Simulation summary

antiperovskite La3InO (Pm-3m, no. 221), uniaxially strained by +1.5% along [110] | MN15-L | density of states within about 0.2 eV of the Fermi level: 0.577 states/eV per atom
Cu5Si (pentacopper silicide) (P-62m, no. 189), uniaxially strained by -3% along [11-20] | mBEEF | density of states within about 0.2 eV of the Fermi level: 0.278 states/eV per atom | energy relative to the unstrained cell: 2.114 meV/atom | uniaxial stress, positive in tension: -3.133 GPa